Calculated properties

cubic Pt₇Cu (Fm-3m, #225); r²SCAN; clean-limit coherence length (r2SCAN): 852 nm; intrinsic London penetration depth calculated with r²SCAN: 32 nm; λ_ep⟨(ħω)²⟩ with the r²SCAN functional: 77 meV²; ω_log (r2SCAN): 11.5 meV
trigonal Zr₂NbC₃ (P-3m1, #164); phonons alone in r2SCAN, at 300 K; electron mean free path λ at room temperature (r2SCAN): 5.2 nm
triclinic Cu₉(PO₄)₈ (P-1, #2); r2SCAN+U; rigidity modulus: 34 GPa; elastic modulus (E): 83 GPa
orthorhombic YSc₂Te(0 1 1) (Cmcm, #63); r2SCAN+rVV10; work function: 3.64 eV
cubic Ca₃CdTe₄ (P-43m, #215); r2SCAN+rVV10; atomic volume: 41.4 Å³ per atom
trigonal Tl₂TiF₆ (P-3m1, #164); r²SCAN; atomic volume: 16.1 Å³ per atom
CaCu3Ga2 (Cmmm), (201) surface; r²SCAN; surface formation energy: 1.12 J m-2
FeB-type MnB; r2SCAN, from the optical spectrum; ħω_p (Drude): 2.78 eV
rhombohedral Sr₃Mo₂O₉ (R-3c, #167); r²SCAN; magnetic moment: 0.00 μ_B/atom
orthorhombic SrCaPb (Pnma, #62); HSE06; theoretical E_gap: 0.64 eV
C15 HfW₂ (Fd-3m, #227); isotropic Eliashberg theory in PBEsol, with spin-orbit coupling; superconducting critical temperature T_c (isotropic Migdal–Eliashberg, SOC included): 0.0 K
CaTi5O11 (Pnma); r²SCAN; density: 3.75 g/cc; formation energy with respect to competing phases: 1 meV/atom; cohesive energy (E_coh): 6.70 eV/atom
trigonal InGeTe₃(10-13) (P-31m, #162); r²SCAN; surface formation energy: 0.11 J m-2
orthorhombic Rh₂ZrSi(0 0 1) (Pnma, #62); r²SCAN; work function: 4.20 eV
trigonal Na₃LaO₃ (P-31m, #162); HSE06; magnetic moment: 0.00 μ_B/atom
YZrNi2 (Amm2), spin-orbit: if heavy; phonons alone in r2SCAN, at 300 K; r2SCAN electron-phonon resistivity at room temperature, SOC-corrected where applicable: 38.20 μΩ cm; electron MFP at room temperature (r²SCAN, incl. SOC correction if any): 3.6 nm
monoclinic Zn₃Se₂S (Cc, #9); r²SCAN; atomic volume: 21.6 Å³ per atom
K2HfO3 (P63/mcm); HSE06; theoretical minimum direct band gap: 5.77 eV
orthorhombic In₅P₃S₃ (Pmm2, #25); HSE06; magnetic moment: 0.00 μ_B/atom
rhombohedral NiSnO₃(10-17) (R-3, #148); r2SCAN+U; surface formation energy: 1.19 J m-2
monoclinic Ag₂HgSiSeS₃ (Cm, #8); r²SCAN; ion-clamped dielectric constant (r²SCAN): 7.18
In6Se7 (P21/m); r2SCAN+rVV10; rigidity modulus: 21 GPa; elastic modulus (E): 55 GPa
orthorhombic CaCu₂In (Pmma, #51); r²SCAN; bulk modulus K: 65 GPa
orthorhombic Sr₃Pd₂P₃(0 1 0) (Cmcm, #63); r²SCAN; work function: 3.10 eV